AgRbC$_2$ (110) surface (space group P4/mmm, No. 123), 15.8 Å film by PBEsol → computed direct band gap 2.388 eV
Ca$_6$O$_5$F (010) surface (space group C2/m, No. 12), 5.1 Å film by AM05 → work function φ 1.23 eV